{"formula": "ordered HfS₁.₇₅Se₀.₂₅", "sg": "Cm, #8", "case": "sheet, number of layers: 1", "xc": "rVV10", "heat of formation [eV per atom]": -1.55}
{"formula": "Sr5CaZn4Ga2", "sg": "P3m1", "xc": "PBEsol", "heat of formation [eV per atom]": -0.23}